[HSE06] Ge2SeTe (Cm), (010) surface, 6.1 Å film: computed Eg (direct) = 1.279 eV
[HSE06] Ir2Si (Pnma), (001) surface plane, 3.8 Å thick layer (remark: doubtful): computed Eg (direct) = 0.544 eV